DFT-PBEsol gives an AcNi2B2(103) slab (space group I4/mmm, tetragonal) (spin-restricted) a work function of 3.5 eV.

r2SCAN+rVV10 predicts that a CsZr4N5(0001) slab (space group P-6m2, hexagonal) has a work function of 2.3 eV.

DFT-r2SCAN predicts that the (210) surface of VTcSi4 (space group P21/m) has a work function of 4.5 eV.

DFT-r2SCAN predicts that a CsCl-type PdIn(110) slab has a work function of 4.5 eV.